Task: estimate the HSE06@PBE result for Br5ClRb6 (C2/m) (-1% biaxial strain in the (100) plane).
Answer: calculated direct band gap 5.353 eV

Q: What does PBEsol+D3 give for α-cristobalite-like CO2 (P41212) (-1.2% biaxial strain in the (001) plane)?
A: The calculated direct band gap is 6.813 eV.

Q: What does DFT (PBE) give for C5GeSi2 (Cm) (-2% uniaxial strain along [100])?
A: The calculated direct band gap is 1.805 eV.

Task: estimate the PBE0@PBE result for AlGa3N8Y4 (P-4).
Answer: calculated direct band gap 3.707 eV